Computed values

At the PBEsol on HSE06 geometries level, the F(O)–C(O) complex in beta-gallium oxide (charge 0, spin 1/2, on the O site with 3 Ga at a mean 1.91 Å and the O site with 3 Ga at a mean 1.87 Å, about C1 symmetry, nucleus: Ga with 1 C at 1.88 Å and 3 O at 1.92 to 1.99 Å, 1.88 Å from the atom with the most spin) (remark: this charge is never the stable one) shows a ⁶⁹Ga quadrupolar coupling constant C_Q of -68.2 MHz and a spin-up minus spin-down electron count in the atom's Voronoi cell of 0.011 electrons.
At the r2SCAN on HSE06 geometries level, the V(N)–Fe(Ga) complex in wurtzite gallium nitride (P63mc, #186) (charge +1, spin 5/2, about Cs symmetry, nucleus: Ga with 4 N at 1.94 to 1.97 Å, 3.18 Å from the atom with the most spin, mean of 2 alike) shows a ⁶⁹Ga quadrupolar coupling constant C_Q of 7.47 MHz and a spin-up minus spin-down electron count in the atom's Voronoi cell of 0.011 electrons.
At the HSE06 level, Zn(In) in IGZO (P2/m, #10) (Ga and Zn ordered in rows, charge 0, spin 1/2, on the In site with 6 O at a mean 2.19 Å, about C2h symmetry, nucleus: Ga with 5 O at 1.87 to 2.17 Å, 3.89 Å from the atom with the most spin, mean of 2 alike) shows a ⁶⁹Ga quadrupolar coupling constant C_Q of 8.37 MHz, a η_Q of 0.51 and a spin-up minus spin-down electron count in the atom's Voronoi cell of 0.000 electrons.